Simulation summary

Q: What does r2SCAN+rVV10 give for planar-constrained hexagonal h-AlN with 16.7% of the cations replaced by Ca and 16.7% by Zr (stress-free, one quasi-random Al32Ca8Zr8N48 cell)?
A: The volume per cation site is 23.17 Å³ and the c/a ratio is 1.270.

Task: estimate the r2SCAN+rVV10 result for t-Hf0.5Zr0.5O2:Y (P42/nmc) with 6.25% Y on the cation sublattice and 1.56% charge-compensating V_O on the O sublattice (clamped to the polar phase's (001) plane at +2% biaxial strain, in its own lowest orientation, one quasi-random Hf15Zr15Y2O63 cell) (remark: the tetragonal cell is distorted, and is tetragonal only on average).
Answer: volume per cation site 35.22 Å³ and mean in-plane stress (positive if tensile) 0.1 GPa

Q: What does r2SCAN+rVV10 give for polar orthorhombic (Pca21) Hf0.5Zr0.5O2 with Gd on 6.25% of the cation sites and compensating vacancies on 1.56% of the O sites ((111) film at -1% biaxial strain, one quasi-random Hf15Zr15Gd2O63 cell, uniform polarization reversal with the polar and spacer layers swapping roles) (remark: 4f levels left out)?
A: The volume per cation site (at the transition state) is 33.64 Å³ and the calculated band gap (at the transition state) is 4.04 eV.

Task: estimate the r2SCAN+rVV10 result for polar orthorhombic (Pca21) HfO2 with La on 6.25% of the cation sites and compensating vacancies on 1.56% of the O sites ((111) film at -1% biaxial strain, one quasi-random Hf30La2O63 cell).
Answer: volume per cation site 33.44 Å³, mean polar displacement of the anions from their fluorite sites 0.282 Å and mean in-plane stress (positive if tensile) -3.6 GPa

Q: What does r2SCAN+rVV10 give for polar orthorhombic (Pca21) ZrO2 with Sc on 3.12% of the cation sites and F on 1.56% of the anion sites (stress-free, one quasi-random Zr31ScO63F cell, uniform polarization reversal with oxygen crossing the cation planes, through Pbcm)?
A: The volume per cation site (at the transition state) is 33.07 Å³ and the calculated band gap (at the transition state) is 4.52 eV.

Task: estimate the r2SCAN+rVV10 result for Pca21-phase Hf0.5Zr0.5O2 doped with 3.12% La and 3.12% Y (cation-site basis) and containing 1.56% compensating O vacancies (O-site basis) (stress-free, one quasi-random Hf15Zr15LaYO63 cell, lowest unconstrained path found for polarization reversal in 32 formula units).
Answer: volume per cation site (at the transition state) 33.96 Å³ and calculated band gap (at the transition state) 4.38 eV

Q: What does r2SCAN+rVV10 give for wurtzite GaN with Yb on 16.7% of the cation sites (stress-free, one quasi-random Ga40Yb8N48 cell, lowest unconstrained path found for polarization reversal in 48 formula units) (remark: 4f levels left out)?
A: The volume per cation site (at the transition state) is 24.71 Å³, the c/a ratio (at the transition state) is 1.602 and the calculated band gap (at the transition state) is 2.11 eV.

Task: estimate the r2SCAN+rVV10 result for tetragonal ZrO2 (P42/nmc) with cation sites 3.12% occupied by Sn and O sites 3.12% vacant, uncompensated (stress-free, one quasi-random Zr31SnO62 cell).
Answer: volume per cation site 33.63 Å³

Q: What does r2SCAN+rVV10 give for tetragonal (P42/nmc) ZrO2 with Ce on 12.5% of the cation sites, with the dopants filling adjacent cation planes in turn, normal to the polar phase's a axis (stress-free, Zr28Ce4O64 cell)?
A: The volume per cation site is 34.36 Å³.

Task: estimate the r2SCAN+rVV10 result for wurtzite GaN with 16.7% Sr and 16.7% Ge on the cation sublattice (stress-free, one quasi-random Ga32Sr8Ge8N48 cell).
Answer: volume per cation site 25.11 Å³, c/a ratio 1.619 and mean internal parameter u 0.3793

Task: estimate the r2SCAN+rVV10 result for polar orthorhombic (Pca21) Hf0.5Zr0.5O2 with Mg on 3.12% of the cation sites and compensating vacancies on 1.56% of the O sites ((111) film at +2% biaxial strain, one quasi-random Zr16Hf15MgO63 cell, uniform polarization reversal with oxygen crossing the cation planes, through Pbcm).
Answer: volume per cation site (at the transition state) 33.76 Å³ and calculated band gap (at the transition state) 3.98 eV

Q: What does r2SCAN+rVV10 give for zinc-blende-type AlN alloyed with Ga at a cation fraction of 50% (stress-free, one quasi-random Al24Ga24N48 cell)?
A: The volume per cation site is 21.69 Å³.

Task: estimate the r2SCAN+rVV10 result for Pca2₁ HfO2 ((001) film at -3% biaxial strain, uniform polarization reversal through the tetragonal structure).
Answer: volume per cation site (at the transition state) 31.76 Å³ and calculated band gap (at the transition state) 5.06 eV

Task: estimate the r2SCAN+rVV10 result for cation–anion codoped Pca2₁ ZrO2 (Gd on 12.5% of cation sites, F on 6.25% of anion sites) (stress-free, one quasi-random Zr28Gd4O60F4 cell).
Answer: volume per cation site 34.93 Å³ and mean polar displacement of the anions from their fluorite sites 0.276 Å

Q: What does r2SCAN+rVV10 give for rock-salt AlN with 6.25% Hf substitution and 2.08% compensating cation vacancies (both per cation site) (stress-free, one quasi-random Al44Hf3N48 cell)?
A: The volume per cation site is 17.00 Å³.

Task: estimate the r2SCAN+rVV10 result for polar orthorhombic (Pca21) ZrO2 with uncompensated vacancies on 4.69% of the O sites (stress-free, Zr32O61 cell, uniform polarization reversal with oxygen crossing the cation planes, through Pbcm).
Answer: volume per cation site (at the transition state) 32.47 Å³ and calculated band gap (at the transition state) 1.85 eV

Q: What does r2SCAN+rVV10 give for polar orthorhombic (Pca21) Hf0.5Zr0.5O2 with La on 6.25% of the cation sites and compensating vacancies on 1.56% of the O sites ((111) film at -1% biaxial strain, one quasi-random Hf15Zr15La2O63 cell)?
A: The volume per cation site is 33.82 Å³, the mean polar displacement of the anions from their fluorite sites is 0.282 Å and the mean in-plane stress (positive if tensile) is -3.5 GPa.

Task: estimate the r2SCAN+rVV10 result for Pca21-phase ZrO2 doped with 6.25% Gd and 3.12% Ce (cation-site basis) and containing 1.56% compensating O vacancies (O-site basis) (stress-free, one quasi-random Zr29Gd2CeO63 cell, uniform polarization reversal with the polar and spacer layers swapping roles) (remark: 4f levels left out).
Answer: volume per cation site (at the transition state) 34.61 Å³ and calculated band gap (at the transition state) 2.32 eV

Q: What does r2SCAN+rVV10 give for Y-doped wurtzite GaN with Y on 50% of cation sites (stress-free, one quasi-random Ga24Y24N48 cell, lowest unconstrained path found for polarization reversal in 48 formula units)?
A: The volume per cation site (at the transition state) is 28.81 Å³, the c/a ratio (at the transition state) is 1.441 and the calculated band gap (at the transition state) is 1.99 eV.

Task: estimate the r2SCAN+rVV10 result for polar orthorhombic (Pca21) ZrO2 with Sr on 3.12% of the cation sites and compensating vacancies on 1.56% of the O sites ((001) film at +2% biaxial strain, one quasi-random Zr31SrO63 cell, uniform polarization reversal with oxygen crossing the cation planes, through Pbcm).
Answer: volume per cation site (at the transition state) 34.02 Å³ and calculated band gap (at the transition state) 3.40 eV

Q: What does r2SCAN+rVV10 give for antipolar ZrO2 (orthorhombic, Pbca, No. 61) with site occupancies of 6.25% Y (cation) and 3.12% F (anion) (stress-free, one quasi-random Zr30Y2O62F2 cell)?
A: The volume per cation site is 34.02 Å³.

Task: estimate the r2SCAN+rVV10 result for Cr-doped wurtzite AlN with Cr on 8.33% of cation sites (stress-free, one quasi-random Al44Cr4N48 cell).
Answer: volume per cation site 20.95 Å³, c/a ratio 1.585, mean internal parameter u 0.3844 and net spin moment of the cell (from a start with parallel spins) 12 μB

Q: What does r2SCAN+rVV10 give for wurtzite AlN with 16.7% Zn and 16.7% Ti on the cation sublattice ((0001) film at +2% biaxial strain, one quasi-random Al32Zn8Ti8N48 cell)?
A: The volume per cation site is 22.28 Å³, the c/a ratio is 1.531, the mean internal parameter u is 0.3911 and the mean in-plane stress (positive if tensile) is 7.1 GPa.

Task: estimate the r2SCAN+rVV10 result for Pca21-phase Hf0.5Zr0.5O2 doped with 6.25% Y and 6.25% Sc (cation-site basis) and containing 3.12% compensating O vacancies (O-site basis) (stress-free, one quasi-random Hf14Zr14Y2Sc2O62 cell) (remark: the polar phase is strongly distorted).
Answer: volume per cation site 33.69 Å³ and mean polar displacement of the anions from their fluorite sites 0.165 Å